First-principles data

famatinite Cu3SbS4, point defect W_Sb, 1 in 4 / DFT-PBEsol / cell length a 5.337 Å / unit cell dimension c 10.57 Å / mean dopant-site bond length (CN = 4) 2.246 Å / relative change in mean atomic volume -1.373 %